When the tetragonal Sm₂BeGa₂O₇ (101) surface [P4̄2₁m] is calculated with r²SCAN, the γ_surf is 1.19 J/m2.
We ran r2SCAN+rVV10 on the β-As₂Te₃ (0001) surface [R3̄m] and found that its γ_surf is 0.18 J/m2.
We ran r2SCAN+rVV10 on the (101) surface of InGa2Sb3 [Cc] and found that its γ_surf is 0.63 J/m2.
We ran r²SCAN on the tetragonal MnCo₂ (103) surface [I4/mmm] and found that its γ_surf is 2.40 J/m2.
We ran r²SCAN on the orthorhombic TbIrSi (101) surface [Pnma] and found that its γ_surf is 1.27 J/m2.
We ran r2SCAN+rVV10 on the (001) surface of RbTcO4 [Pbcn] and found that its γ_surf is 0.23 J/m2.
We ran r2SCAN+rVV10 on the tetragonal Cs₄Ca₃I₁₀ (100) surface [I4/mmm] and found that its γ_surf is 0.20 J/m2.
When the orthorhombic CaY₃ZnInSe₈ (021) surface [Pmn2₁] is calculated with r2SCAN+rVV10, the γ_surf is 0.65 J/m2.